Computed values

Q: What does PW6B95-D3(BJ)//ωB97X-D3(BJ) give for the gas-phase ligand exchange RhCp(CO)2 + AlCl3 → RhCl(CO)2 + AlCpCl2 (remark: not checked against measurements)?
A: The TS enthalpy at 298 K relative to separated reactants (singlet pathway, step 1 of 2) is 9.4 kJ mol⁻¹.

Q: What does PBE0-D3(BJ)//ωB97X-D3(BJ) give for the gas-phase reaction Hf(CH3O)(MeCp)2(CH3) + Si(NH2)4 → Hf(MeCp)2(CH3)(NH2) + Si(NH2)3(OCH3) (second reactant: a molecular model of an amino group; surface modeled: silicon nitride) (remark: not checked against measurements)?
A: The TS enthalpy at 298 K relative to separated reactants (singlet pathway, step 2 of 2) is 40.1 kJ mol⁻¹.

Task: estimate the CCSD(T)//ωB97X-D3(BJ) result for the vapor-phase conversion of InF₃ and BH₃ into InHF₂ and BH₂F by exchange of ligands (remark: not checked against measurements; its basis overbinds saddles with such heavy atoms, so the barrier is probably too low).
Answer: TS enthalpy at 298 K relative to separated reactants (singlet pathway, step 2 of 2) -126.7 kJ mol⁻¹

Task: estimate the PBE0-D3(BJ)//ωB97X-D3(BJ) result for Rh(CH₂CHCH₂)(CO)₂ + Si₂H₆ → Rh(SiH₃)(CO)₂ + SiH₃CH₂CHCH₂ (silylation, gas phase) (remark: not checked against measurements).
Answer: TS enthalpy at 298 K relative to separated reactants (singlet pathway, step 1 of 2) 24.6 kJ mol⁻¹

Q: What does r2SCAN-D4//ωB97X-D3(BJ) (ωB97X-V for some structures) give for the vapor-phase conversion of WCl₆ and BH₃ into WHCl₅ and BH₂Cl by exchange of ligands (remark: not checked against measurements; one step's saddle wasn't found in DFT)?
A: The TS enthalpy at 298 K relative to separated reactants (singlet pathway, step 1 of 2) is 15.4 kJ mol⁻¹.

Task: estimate the ωB97M-V//ωB97X-D3(BJ) result for the gas-phase silylation PtCl2(CO)2 + SiH2Cl2 → Pt(SiHCl2)Cl(CO)2 + HCl (remark: not checked against measurements; a lower saddle may exist).
Answer: TS enthalpy at 298 K relative to separated reactants (singlet pathway, step 1 of 2) 114.9 kJ mol⁻¹

Task: estimate the r2SCAN-D4//ωB97X-D3(BJ) result for the vapor-phase conversion of SiCl₄ and AlH(CH₃)₂ into SiHCl₃ and Al(CH₃)₂Cl by exchange of ligands (remark: not checked against measurements).
Answer: TS enthalpy at 298 K relative to separated reactants (singlet pathway, step 1 of 2) -4.0 kJ mol⁻¹

Task: estimate the ωB97M-V//ωB97X-D3(BJ) result for the gas-phase ligand exchange Rh(C2H4)2Cp + Al(CH3)3 → Rh(C2H4)2(CH3) + Al(CH3)2Cp (remark: not checked against measurements).
Answer: TS enthalpy at 298 K relative to separated reactants (singlet pathway, step 2 of 2) 76.0 kJ mol⁻¹